First-principles data

| crystal | functional | remark | result |
|---|---|---|---|
| bimolecular gas-phase exchange RhF₆ + AlCl₃ → RhClF₅ + AlCl₂F | ωB97M-V//ωB97X-D3(BJ) | not checked against measurements | reaction enthalpy at 298 K -76.7 kJ/mol; Gibbs energy of reaction at 100 °C and 1 bar -90.3 kJ/mol; Gibbs energy of reaction at 200 °C and 1 bar -93.9 kJ/mol; Gibbs energy of reaction at 300 °C and 1 bar -97.4 kJ/mol; Gibbs energy of reaction at 400 °C and 1 bar -101.0 kJ/mol |
| one Pt atom on free-standing pristine monolayer InSe | rev-vdW-DF2 on r²SCAN+rVV10 geometries | the same calculation in r2SCAN+rVV10 missed its lab check | binding energy (at its deepest site, against the free atom, positive if bound) 5.42 eV; energy relative to the free atom (at the transition state for passing through) -3.55 eV |